compound; symmetry; system; method; result
Fe4 Ge3 La4 Si5; Cm; -; SevenNet-0 (machine-learned potential); "shear modulus (Hill average) 31.15 GPa; Young's modulus (Hill average) 84.05 GPa; highest zone-centre vibration of the computed cell 400.2 cm⁻¹; energy of mixing from LaFeSi2 and LaFeGe2 in the P21/m structure -13.22 meV/atom; Poisson's ratio (Hill average) 0.349; longitudinal speed of sound in a polycrystal 4.588 km/s"
Ca2Zn3InGa4; P-4m2; neutral Ga-on-Zn antisite (8-fold site), 30-atom cell; DFT (r2SCAN); "mean outward shift of the defect site's first shell of neighbours 0.021 Å; largest shift of a host atom 0.041 Å"
Ba2YB2O6Cl; P21/m; -; DFT (r2SCAN); "lattice constant a 6.435 Å; lattice constant b 5.309 Å; lattice constant c 11.31 Å"
beta-Li₃PO₄; -; Br_O (site 3 of 3), 1 in 16; DFT (LDA); "net spin moment of the cell 1 μB; largest spin moment on one atom 0.246 μB"